First-principles data

At the PET-OMat-S (machine-learned potential) level, ScCu₂Al₃ (No. 191) shows a Hill shear modulus of 67.01 GPa, a VRH Young's modulus of 163.7 GPa, a C11 of 170.7 GPa, a C12 of 48.37 GPa, a C13 of 58.23 GPa and a C33 of 217.7 GPa.